First-principles data

* C guest atom in an interstitial hole of the asymmetric 22° (10 -9 -1 7)/(5 -11 6 7) grain boundary of A3 (hcp) Ru, ML-potential energy ranking 74 of 101 (1 = lowest energy), solute loading 0.84 atoms per nm²: PBEsol (remark: not checked against measurements) segregation energy E_seg, referenced to the lowest-energy site in bulk Ru (negative means segregation is favorable) -0.24 eV
* single H2O inserted as an intact molecule or an OH pair into an a-InGaZnO4 model cooled at 270 K/ps, at a site beside a void where it rests at charge 0 as two hydroxyls, with O bonded to Zn at 2.12 Å, In at 2.20 Å, In at 2.26 Å, and O bonded to Zn at 1.92 Å, In at 2.10 Å: HISS (remark: a learned potential made the glass; not checked against measurements, and a related check on crystals missed; one site in one model; includes a lasting rearrangement of the glass) energy of two hydroxyls relative to the intact molecule -1.21 eV
* C_O defect in an MIM stack of orthorhombic Hf0.5Zr0.5O2 between W(001) electrodes, outermost electrode layer at interface 1, site coordinated by 2 Hf + 1 W, 7.5×10¹³ cm⁻²: r2SCAN (remark: one site in one model; the defect moves or rebonds away from this site; not checked against measurements) E_form at the electrode EF vs. graphite and molecular O2 4.00 eV
* dissociative ionization of gaseous Mo(C6H6)2 by electron impact to give Mo(C6H6) + C6H6⁺ + 2 e⁻: B2GP-PLYP-D3(BJ)//ωB97X-D3(BJ) (remark: not checked against measurements) thermochemical reaction threshold ΔE(0 K) 12.93 eV
* decomposition of surface-bound HN(CH3)2 to surface-bound N(CH3)2 and hydrogen adatom on W(110): harmonic transition-state theory on RPBE//rev-vdW-DF2 log10 k_fwd (s⁻¹) at 200 °C 6.2, log10 k_fwd (s⁻¹) at 300 °C 7.5, log10 k_fwd (s⁻¹) at 400 °C 8.4, log10 of the reverse rate constant in s⁻¹ at 300 °C, per site at unit coverages 2.0, log10 of the reaction probability per incident gas molecule at 300 °C -5.3
* CN_ad → Cad + N_ad on Al/Sc-terminated Al3Sc(111): optB88-vdW//rev-vdW-DF2 (remark: not checked against measurements; the surface itself rearranges; an adsorbed atom has sunk below the surface) reaction energy with each species adsorbed separately -0.96 eV
* gas-phase reaction Sb(SiH3)3 → Sb(SiH3)2 + SiH3: a collision-limit estimate on ωB97M-V//PBE0-D3(BJ) (remark: not checked against measurements) upper limit of log10 k∞ (k∞ in s⁻¹) at 200 °C -9.0, upper limit of log10 k∞ (k∞ in s⁻¹) at 300 °C -4.2, upper limit of log10 k∞ (k∞ in s⁻¹) at 400 °C -0.8
* wz-ZnO with Hf and compensating vacancies on 2.08% and 2.08% of the cation lattice sites, respectively, cell and ions relaxed to zero stress, one Zn46HfO48 SQS cell, single ferroelectric domain: HSE06 (remark: not checked against measurements) elastic tensor component C11 201 GPa, elastic tensor component C12 115 GPa, elastic tensor component C13 96 GPa, elastic tensor component C33 189 GPa, elastic tensor component C44 42 GPa
* gas-phase negative ion formation via e⁻ + AlH(PH3) → Al(PH3) + H⁻: CCSD(T)//ωB97X-D3(BJ) (remark: not checked against measurements) thermochemical reaction threshold ΔE(0 K) 2.29 eV
* gas-phase dissociative ionization e⁻ + ZnHEt → ZnH + C2H5⁺ + 2 e⁻: r²SCAN-D4//ωB97X-D3(BJ) (remark: not checked against measurements) thermochemical reaction threshold ΔE(0 K) 10.90 eV
* a free-standing (110) film of 8 cation layers cut from polar orthorhombic (Pca21) ZrO2, polar axis c, with 5 H2O taken up on each face per 37 Å² cell: r²SCAN+rVV10 (remark: not checked against measurements) average bond distance in metal layer 1 counting inward from the surface (mean of top and bottom) 2.145 Å, average bond distance in metal layer 2 counting inward from the surface (mean of top and bottom) 2.137 Å, average bond distance in metal layer 3 counting inward from the surface (mean of top and bottom) 2.146 Å, average bond distance in metal layer 4 counting inward from the surface (mean of top and bottom) 2.144 Å
* gaseous ZnH(OH), name: hydrido(hydroxo)zinc: PBE0-D3(BJ)//ωB97X-D3(BJ) (remark: not checked against measurements; the ion is at best metastable) adiabatic electron affinity (EA_a) -0.09 eV, vertical detachment energy of the anion 0.59 eV
* silanol-terminated SiO2 (α-cristobalite, (101) face) with 4.9 single ≡Si–OH sites per nm², Cl atom (in Cl3Si; bonded to Si; one of 3 alike) of the adsorbed product of the step O-SiMe3* + SiCl4 → O-SiCl3* + SiMe3Cl (earlier: SiMe3(NMe2) binds at O-H and loses NMe2 as HNMe2), coverage = 0.61/nm2: HSE06 ΔSCF on r²SCAN+rVV10 geometries (remark: not checked against measurements; the product may have lower forms) Cl 2p3/2 BE shift (reference: Cl attached to Si in SiCl4 vapor) -0.48 eV
* dissociative electron attachment to gas-phase RuF2(NH2) forming NH2⁻ and RuF2: B2GP-PLYP-D3(BJ)//ωB97X-D3(BJ) (remark: not checked against measurements; a ground state's spin is unsure) thermochemical reaction threshold ΔE(0 K) 1.45 eV
* parallel bilayer of GaSe-type AlTe on InSe in AbbA BccB stacking, stacking listed bottom to top, anions in uppercase, layers strained to a common in-plane lattice constant: rev-vdW-DF2 (remark: not checked against measurements; sensitive to the choice of valence shells) d_int (distance between the layers' facing atomic planes) 3.230 Å
* gas-phase dissociative ionization e⁻ + W(SiMe3)F5 → WF5⁺ + SiMe3 + 2 e⁻: r²SCAN-D4//ωB97X-D3(BJ) (remark: not checked against measurements) thermochemical reaction threshold ΔE(0 K) 10.73 eV
* Mo((CH3)3CN) adsorbed on Si-terminated Mo3Si(110): rev-vdW-DF2 shortest Mo–Si bond length between adsorbate and surface 2.48 Å, d_min(Mo_ads-Mo_surf) 2.53 Å, shortest N–Si bond length between adsorbate and surface 1.79 Å, shortest N–Mo bond length between adsorbate and surface 2.37 Å, largest C-C bond length inside the adsorbate 1.54 Å, r(Mo–C) within the adsorbate 2.62 Å
* Ge(111), with one H on each top Ge atom, after replacing 0.8 H per nm² by I, 1.25 nm² cell: RPBE//r²SCAN+rVV10 (remark: r2SCAN+rVV10 missed its lab check on level shifts) ΔE_vac vs. the unmodified surface (referenced to the potential deep in the slab) 0.25 eV
* Zn-Hf co-doped wurtzite AlN with 8.33% Zn and 8.33% Hf on the cation sites, (0001) film, in-plane biaxial strain +1%, a single quasi-random Al40Zn4Hf4N48 configuration: LDA (remark: not checked against measurements) static relative permittivity εr normal to c at constant strain 9.04, εzz (static, z ∥ c) at constant strain 12.19
* coherently strained Pt on Ir(100): RPBE (remark: the same calculation in r2SCAN+rVV10 missed its lab check on wetting) ΔE per atom for adding monolayer 1 from unstrained bulk metal (< 0 for wetting) -0.50 eV, energy per atom to add ML 2, referenced to strain-free bulk metal 0.03 eV, energy per atom to add ML 3, referenced to strain-free bulk metal 0.07 eV, γ(1 ML/substrate) − γ(bare substrate), with μ_metal = E_bulk -1.07 J m⁻², average energy per atom to desorb the whole first monolayer as free atoms 5.33 eV, overlayer-to-subsurface energy difference per atom, E_sub − E_surf, for the first ML capped by one substrate layer 0.81 eV
* amorphous Ta2O5 with 4.7×10¹⁴ OH/cm², reaction O-H* + Mo(C6H6)2 → O-Mo(C6H6)(C6H6·H)*, 1.27 nm² surface unit cell: r²SCAN+rVV10 (remark: this method missed its lab check on barriers; a lower path may exist; a structure isn't fully relaxed; one patch of a glass that a learned potential made; the slab has a lower form) ΔE‡ relative to the separated reactants -0.07 eV
* an isolated pair of neutral Be and Os atoms, lowest electronic state found, spin-unrestricted: scalar-relativistic LDA (remark: unlike r2SCAN's) N↑ − N↓ at 1 Å separation 0.00
* Sn adsorbed on free-standing single-layer h-BN: dielectric-dependent range-separated hybrid r²SCAN (remark: such values missed their lab check) (+2/+1) thermodynamic transition level above the valence band edge -0.16 eV, defect level ε(+2/+1) with respect to the vacuum level -8.01 eV, (+1/0) thermodynamic transition level above the valence band edge 2.43 eV, defect level ε(+1/0) with respect to the vacuum level -5.42 eV, (0/-1) thermodynamic transition level above the valence band edge 6.10 eV, defect level ε(0/-1) with respect to the vacuum level -1.75 eV
* O-deficient monoclinic Hf0.25Zr0.75O2 (P21/c) with 4.69% of O sites vacant and uncompensated, 0 GPa, Zr24Hf8O61 quasirandom supercell, single configuration: HSE06 on r²SCAN+rVV10 geometries (remark: not checked against measurements) calculated bandgap (counting any defect levels) 1.5 eV
* amorphous Ga-Zn oxide (Ga:Zn = 1:1), Ga atom (bonded to 4 O; 2.84 Å from the defect) at interstitial H (charge -1; as a hydroxyl; nearest metals Ga at 2.4 Å, Zn at 2.4 Å, Ga at 2.7 Å, Ga at 2.8 Å and Ga at 2.8 Å): LAK on r²SCAN geometries (remark: such values missed their lab check; a learned potential made the glass; metals trap two of the electrons, and in HSE06 such forms are almost never as stable as charge +1; includes a lasting rearrangement of the glass; the sign means little, as η is near 1) ⁷¹Ga quadrupole coupling C_Q (eQV_zz/h) -9.8 MHz
* freestanding corundum-type Al2O3 (α phase, R-3c) nanosheet with (11-20) faces and a thickness of 6 cation layers, Miller indices referred to a 4.8 × 4.8 × 13.0 Å cell, clean surface: r²SCAN+rVV10 (remark: not checked against measurements) tensile surface stress along the 5.12 Å in-plane lattice vector (compression negative) 0.50 N/m, diagonal component of the surface stress tensor perpendicular to the 5.12 Å lattice vector (tension taken as positive) 3.37 N/m, magnitude of the surface shear stress along the 5.12 Å cell edge 1.27 N/m
* gaseous HfCl2(acac), name: (acetylacetonato)dichlorohafnium: ωB97M-V//ωB97X-D3(BJ) (remark: not checked against measurements) adiabatic IE 6.02 eV
* interstitial H near the interface of amorphous Al2O3 on amorphous InGa3Zn2O8, 6.4 Å into the amorphous InGa3Zn2O8 from interface 1, bonded to 1 O at charge +1, bonded to 2 Zn at charge -1: HSE06 (remark: one site in one model; one charge is only metastable; the glass itself may hold the carrier; this method missed its lab check) ε(+1/-1) − E_VBM, a-InGa3Zn2O8 3.50 eV, separation between the amorphous InGa3Zn2O8 conduction-band edge and the +1/-1 trap level, EC − Et -0.64 eV, ε(+1/-1) − E_VBM, a-Al2O3 3.28 eV, separation between the amorphous Al2O3 conduction-band edge and the +1/-1 trap level, EC − Et 2.16 eV
* Si at the Σ11 (113)[1-10] symmetric tilt grain boundary in bcc Mo, substituting for Mo, 1.01 solute atoms per nm²: r²SCAN + Landauer transport (remark: this method missed its lab check on pure metals' clean boundaries; may not be converged) ΔγGB (specific resistance change from the clean GB) 0.022 fΩ m², area-normalized resistance 0.879 fΩ m², R̄ 51.7 %, ballistic Landauer conductance per unit area 0.5884 ×10¹⁵ S/m²
* NiSi [Pnma], neutral nickel vacancy (VNi), element-rich limits at μi = μi(pure element) or where a vacancy formation energy reaches zero, other compounds neglected: PBEsol on r²SCAN geometries (remark: not checked against measurements) Ni-rich formation energy 2.07 eV, Si-rich formation energy 0.89 eV
* Ni segregated at the Σ9 (221)[1-10] symmetric tilt grain boundary in fcc Ag, A = 0.76 nm² per solute: PBEsol (remark: the same calculation in r2SCAN missed its lab check) lowest segregation energy, referenced to a substitutional site in bulk Ag (negative values favour segregation) -0.05 eV
* NH-covered TiN(111) with one group on every site that the next nitrogen layer would occupy, bis(ethylcyclopentadienyl)ruthenium adsorbed, 0.93 nm² surface unit cell: RPBE//r²SCAN+rVV10 (remark: not checked against measurements) energy of molecular adsorption, with negative values meaning bound 0.44 eV